DFT results

amorphous SiO2 of ordinary density, built by bond switching, one Ne atom, at one cell's bottleneck, in a ring of 8 Si and 8 O atoms, centred 2.15 Å from the nearest atom of the undisturbed glass, closest contact Ne to O 2.43 Å
functional: r2SCAN+rVV10
remark: the glass is a bond-switching model
length of the diffusive jump over the energy barrier: 6.2 angstrom
max net atomic shift over the hop (glass atoms only): 0.0 angstrom
migration energy E_m for that individual jump from its shallower side, computed with coarser settings: 0.54 eV
E_m of that single hop from its lower-energy site (coarser settings): 0.54 eV

reduced-density amorphous InGaZnO4 (ρ = 5.24 g cm⁻³), Zn atom (bonded to 4 O; 3.50 Å from the defect) at interstitial H (charge +1; as a hydroxyl; nearest metals Zn at 2.5 Å, Zn at 2.6 Å, Zn at 2.6 Å, In at 2.7 Å and In at 3.2 Å)
functional: r²SCAN
remark: such values missed their lab check; a learned potential made the glass; includes a lasting rearrangement of the glass
⁶⁷Zn quadrupole coupling C_Q (eQV_zz/h): 20.2 MHz
η (EFG): 0.58

pristine Pt(111), one impact of a neutral 4 eV Xe atom, incident angle 45° (0° = normal), undeflected path 1.72 Å from one Pt and 1.99 Å from a second, both in the topmost layer, sample at 0 K, frame with the highest force on the projectile
functional: RPBE on r2SCAN geometries
remark: not checked against measurements; one trajectory, not a mean
P.E. w.r.t. the resting slab and a non-interacting projectile: 2.11 eV

gaseous ZrF(NMe2), name: (dimethylamido)fluorozirconium
functional: ωB97M-V without VV10//ωB97X-D3(BJ)
remark: not checked against measurements; a ground state's spin is unsure
static electronic polarizability (α_xx + α_yy + α_zz)/3: 17.1 Å3

AsO + H channel of gas-phase As(O)H dissociation
functional: B2GP-PLYP-D3(BJ)//ωB97X-D3(BJ)
remark: not checked against measurements
BDE(0 K): 2.37 eV

reaction Ru(hfac)* + O* → Ru* + CF3C(O)2CHC(CF3)O* on Ru(0001), hfac: hexafluoroacetylacetonate
functional: harmonic transition-state theory on rev-vdW-DF2
remark: this method missed its lab check on barriers; the saddle is only one stage's, and another may be higher; a lower path, on which other bonds change too, may exist; the barrier may be far too high, as the path may not begin at the reactant's lowest pose; DFT didn't follow the whole path
log10 of the forward reaction rate per site in s⁻¹ at unit coverages and 200 °C: -12.0
log10 of the forward reaction rate per site in s⁻¹ at unit coverages and 300 °C: -7.5
log10 of the forward reaction rate per site in s⁻¹ at unit coverages and 400 °C: -4.4
lg(k_rev/s⁻¹) at 300 °C, site-normalised, unit coverages: 1.8

individual Ru atom on the (0001) surface of Mg
functional: RPBE
remark: the same calculation in r2SCAN+rVV10 missed its lab check on barriers; the adatom is metastable, as it's lower once it enters or rearranges the surface; functionals disagree on its spin
lowest hopping diffusion barrier: 0.133 eV
exchange diffusion barrier with a surface atom: 0.099 eV

a free-standing (111) film of 5 cation layers cut from monoclinic (P21/c) Hf0.5Zr0.5O2, Hf and Zr in alternate planes, at -1.5% biaxial strain, bare
functional: one-shot HSE06 on r2SCAN+rVV10 orbitals and geometries
remark: this method missed its lab check; the k-mesh can miss a band edge
ionisation energy from the bulk band edge (face with the higher vacuum level): 8.20 eV
ionisation energy from the bulk band edge (face with the lower vacuum level): 8.17 eV

the gas-phase ion-pair formation e⁻ + OF2 → OF⁺ + F⁻ + e⁻
functional: CCSD(T)//ωB97X-D3(BJ)
remark: not checked against measurements
thermochemical onset at 0 K: 10.97 eV

surface reaction Mo(CH2CHCH2)(ads) + O(ads) → Mo(CH2CCH2)(ads) + OH(ads) on Mo(321)
functional: harmonic transition-state theory on RPBE//rev-vdW-DF2
log10 of the forward reaction rate per site in s⁻¹ at unit coverages and 200 °C: -3.1
log10 of the forward reaction rate per site in s⁻¹ at unit coverages and 300 °C: -0.3
log10 of the forward reaction rate per site in s⁻¹ at unit coverages and 400 °C: 1.7
lg(k_rev/s⁻¹) at 300 °C, site-normalised, unit coverages: 4.6

the aqueous cleavage of the Si-Ge bond of Si(GeH3)(OH)2-GeH3 (a cluster model of SiGe) by F⁻, 3 further explicit waters, etchant at 1 mol/L, associative path
functional: ωB97M-V/SMD//B3LYP-D4
remark: this method missed its lab check
ΔG of the reactant complex vs. separated reactants (25 °C): 18.0 kJ mol⁻¹
first transition-state free energy referenced to the reactants at infinite separation (silicon–fluorine bond formation, 25 °C): 41.2 kJ mol⁻¹
G(first intermediate, adduct) − G(separated reactants) at 25 °C: 20.0 kJ mol⁻¹
ΔG of TS2 vs. separated reactants (Si–Ge cleavage, 25 °C): 23.3 kJ mol⁻¹
Gibbs free energy of the second intermediate (bond cleaved, new group on the central atom) relative to the separated reactants at 25 °C: 5.4 kJ mol⁻¹
free energy of the third activated complex (H transfer) relative to the sum of the individual reactant free energies at 25 °C: 14.4 kJ mol⁻¹

SiMe3(OEt) adsorbed on Si(100)-(2×1), with one Cl on each dimer atom, adsorbed without dissociation, 0.85/nm²
functional: rev-vdW-DF2//r2SCAN+rVV10
remark: not checked against measurements
adsorbate binding energy E_b (more negative = stronger binding): -0.38 eV

[Ca(HPO4)(H2O)7] in aqueous solution, dodecahedral, singlet, ligand bound by 1 phosphoryl O, protonated at phosphoryl O; ligand, in any protonation state: phosphate
functional: B3LYP-D4/C-PCM with no outer waters
bond distance d(O–H) for the H with the most positive atomic charge: 0.969 angstrom
zero-point energy: 513.9 kJ mol⁻¹
calcium coordination number (CN): 8

fluorinated rutile SnO2(110), with 4.7 terminal F and 4.7 bridging F per nm², after replacing 0.8 O per nm² by 2 F each, removal of one surface atom as SnF4(g), 1.29 nm² cell
functional: RPBE//r2SCAN+rVV10
remark: not checked against measurements; a rebuilt layer, which a real surface needn't reach; an upper bound; sensitive to the slab's thickness
E_rem, lowest value among the sites found, any ligands sourced from the surface: 3.74 eV

isolated AlN(10-10) slab of 6 cation planes built from the P6_3mc wurtzite phase, 1 adsorbed NH3 per face in a 2×1 cell (31 Å²)
functional: r2SCAN+rVV10
remark: not checked against measurements
average bond length d_avg of surface N coordinated to 3 metal atoms: 1.82 angstrom
avg. Bader charge of surface N (CN = 3): -2.35 e
average bond length d_avg of surface N coordinated to 4 metal atoms: 1.90 angstrom
avg. Bader charge of surface N (CN = 4): -2.40 e
⟨M–NH⟩ bond length for surface NH shared by 3 metal centers: 1.91 angstrom
Bader group charge averaged over surface NH species with 3-fold cation coordination: -1.64 e

TiAlN2 in I4_1/amd, #141, O bound to the Al vacancy, O next to 2 Al and 3 Ti and 1 N, host N displaced off the lattice sites, including the vacancy's formation, O taken from O2 gas, removed Al referred to the pure element
functional: r2SCAN+rVV10 on rescaled r2SCAN geometries
remark: not checked against measurements; a site further from the vacancy may bind it more
solution energy E_sol excluding zero-point energy: 1.68 eV
energy of dissolution (r2SCAN ZPVE included): 1.73 eV